We ran LDA on a (11-20)-oriented surface of ordered ZnS0.5Se0.5 (space group R3m, #160) (7.8 Å thick) and found that its electron affinity is 3.54 eV.
We ran PBEsol on the (100) surface of MgScSe2I (space group I-4m2) (6.4 Å film) and found that its electron affinity is 4.73 eV.
We ran PBEsol on the (110) surface of KInS2 (space group I-42d) (7.6 Å film) and found that its electron affinity is 2.92 eV.
We ran HSE03 on a (10-10)-oriented surface of WZ aluminium arsenide (10.5 Å thick) and found that its electron affinity is 3.58 eV. When AlAs (F-43m) is measured, the electron affinity is 3.5 eV (approximate value).